First-principles data

clean (100)-oriented TiN surface, reacted hexafluorobutadiene (split into C4F5 (on Ti) and F (on Ti)), coverage = 0.86/nm2 / r2SCAN on r2SCAN+rVV10 geometries (remark: other products may be lower) / work function Φ of the adsorbate/substrate system: 3.94 eV
gas-phase dissociative ionization e⁻ + GeCl2(NHMe2) → GeCl2 + HNMe2⁺ + 2 e⁻ / ωB97M-V//ωB97X-D3(BJ) (remark: not checked against measurements) / thermochemical threshold Eth(0 K): 9.33 eV
SiH3 adsorbed on bare W(110), coverage 0.88 per nm², intact / r2SCAN+rVV10 (remark: partly dissociated, with a bond stretched by over 18%) / length of the shortest adsorbate-to-surface Si-W bond: 2.49 Å / length of the shortest adsorbate-to-surface H-W bond: 1.82 Å / largest change in silicon-hydrogen bond length on adsorption: 0.295 Å
amorphous In-Ga-Zn oxide (In:Ga:Zn = 2:1:2), O atom (bonded to 1 In and 3 Zn; 3.17 Å from the defect) at an O vacancy holding one H (charge +1; as H on metal; the missing O was bonded to 2 In and 2 Zn; nearest metals Zn at 1.8 Å, Zn at 1.9 Å, In at 2.2 Å, In at 2.6 Å and Ga at 3.4 Å) / HSE06 on r2SCAN geometries (remark: such values missed their lab check; a learned potential made the glass) / ¹⁷O quadrupolar coupling constant C_Q: 1.44 MHz
Rh single atom on suspended monolayer h-BN with a single V_B defect, at the site where it adsorbs / r2SCAN+rVV10 (remark: this method missed its lab check) / vertical distance from the sheet midplane: 1.24 Å
Pca2_1 HfO2 (111) slab in vacuum (3 cation layers), polarization along c, 1 F⁻ adsorbed on the positive surface and 1 O replaced by F on the negative surface per 45 Å² cell / one-shot HSE06 on r2SCAN+rVV10 orbitals and geometries (remark: not checked against measurements; the k-mesh can miss a band edge) / ionization potential E_vac − E_VBM at the positively polarized surface: 8.31 eV / ionization energy of the negative polar surface: 7.76 eV / electron affinity of the positive polar surface: 2.45 eV / depth of the conduction band minimum below the vacuum level of the negative polar face: 1.90 eV / calculated electronic band gap (counting any surface states): 5.86 eV
one Cu atom on free-standing pristine graphene, at 4% biaxial tension, where it lands / r2SCAN+rVV10 (remark: this method missed its lab check) / vertical distance from the sheet midplane: 2.01 Å
the gas-phase dissociation MnCp(OH)⁺ → MnCp + OH⁺ / ωB97M-V//ωB97X-D3(BJ) (remark: not checked against measurements) / dissociation energy (T = 0 K): 9.47 eV
t-phase ZrO2 (P42/nmc) with 12.5% Y (cation-site basis) and 3.12% compensating O vacancies (O-site basis), εxx = εyy = +2% referred to the polar phase's (111) plane, this phase's own lowest-energy orientation, one SQS realization, Zr28Y4O62 / r2SCAN meta-GGA (remark: not checked against measurements; the tetragonal cell is distorted, and is tetragonal only on average) / one third of the trace of the optical dielectric tensor: 4.87
Si(GeH3)3-H + H2O2 reaction (aqueous Si-H oxidation, cluster model of SiGe), stepwise oxidative pathway, 1 M etchant, 3 added explicit waters / ωB97M-V/C-PCM//B3LYP-D4 (remark: this method missed its lab check; in ωB97M-V/SMD it lies below a neighboring minimum, so is no barrier from that side) / Gibbs energy change at 25 °C on going from the separated reactants to transition state 1 (Si-O formation accompanied by 2 H transfers): 107.4 kJ mol⁻¹
gas-phase reaction Zn(nacnac)2 → Zn(nacnac) + nacnac, nacnac: N,N'-dimethyl-2,4-pentanediiminato / PBE0-D3(BJ) / Zn-N bond distance to the departing ligand in the reactant complex: 1.974 Å / cumulative Wiberg-Mayer bond order of the leaving ligand to the remaining fragment: 0.49 / atoms-in-molecules (AIM) charge on the leaving ligand in the reactant: -0.61 e / De to unrelaxed fragments: 444 kJ mol⁻¹
wurtzite GaN with 41.7% Sc on the cation sublattice, (0001) monodomain film, in-plane biaxial strain -2%, a single quasi-random Ga28Sc20N48 configuration / r2SCAN meta-GGA (remark: the same calculation in r2SCAN+rVV10 missed its lab check) / substrate-clamped piezoelectric constant d33,f in the out-of-plane direction: 4.41 pm/V